When the (100) facet of Sr<sub>4</sub>PdPb (Pmn2<sub>1</sub>) (t<sub>film</sub> = 10.7 Å) is calculated with DFT (PBE), the near-Fermi-level density of states (DOS, window half-width ≈ 0.2 eV) is 0.663 states/eV per atom.

When the (11-20) facet of IrCuAl<sub>4</sub> (R-3m) (t<sub>film</sub> = 8.3 Å) is calculated with DFT (PBE), the near-Fermi-level density of states (DOS, window half-width ≈ 0.2 eV) is 0.455 states/eV per atom.